W3MoC2 (space group P2/m), neutral C vacancy (site 3 of 4), 36-atom cell, from the pure elements
functional: HSE06
remark: doubtful: it includes the strain energy of another functional's geometry
formation energy: 0.79 eV

B2CS (space group I-42d)
functional: HSEsol
computed smallest direct gap: 2.128 eV

Y4Co4Ga (space group C2/m), (010) surface, 8.0 Å film
functional: HISS
remark: doubtful: it includes the strain energy of another functional's geometry
surface energy: 1.23 J/m²

In3GaN4 (space group P-4m2), neutral In vacancy (site 1 of 2), 32-atom cell
functional: HISS
computed widest gap near the Fermi level: 1.088 eV
computed gap between filled and empty levels: 1.088 eV
net spin moment of the cell: 3 μB
largest spin moment on one atom: 0.767 μB

PbSn2Te3 (space group Immm), (010) face, 6.3 Å film
functional: r2SCAN
ionization energy: 4.22 eV

AgCu2I4 (space group I-4)
functional: r²SCAN-L
density of states within about 0.4 eV of the Fermi level: 0.810 states/eV per atom

Y6ZrO12 (space group R-3), neutral O vacancy (next to 3 Y and 1 Zr), 38-atom cell, from the pure elements
functional: r²SCAN+D3(BJ)
remark: doubtful: it includes the strain energy of another functional's geometry
formation energy: -0.30 eV

URuSn (space group P31m)
functional: PBEsol+D3(BJ)-ATM
density of states within about 0.4 eV of the Fermi level: 1.847 states/eV per atom
spin polarisation near the Fermi level: 61.56 %
largest spin moment on one atom: 1.364 μB

Ca3Pt4Si2 (space group C2/m), As substituting for Si, 1 in 6
functional: TM
remark: doubtful: it includes the strain energy of another functional's geometry
substitution energy: 0.19 eV

CaYRh4Ge4 (space group Cmmm), Co-for-Rh substitution, 1 in 12
functional: PBEsol
density of states within about 0.4 eV of the Fermi level: 0.455 states/eV per atom

In2PAs (space group Pca21), (100) surface, 10.9 Å film
functional: HISS
computed band gap: 1.32 eV

Cd2Al3InO8 (space group R-3m)
functional: TPSS
remark: doubtful: it includes the strain energy of another functional's geometry
energy of mixing from CdIn2O4 and CdAl2O4 in the Fd-3m structure: 18.11 meV/atom